Mn2Pd5Au5 (C2/m) / r2SCAN / states at the Fermi level per eV per atom of its element (Mn 3d): 0.13 / states at the Fermi level per eV per atom of its element (Pd 4d): 0.25 / states at the Fermi level per eV per atom of its element (Au 5d): 0.072
triclinic Ca2Cr2O7 (calcium chromium oxide) (P-1) / r2SCAN+U / formation energy: -2.50 eV per atom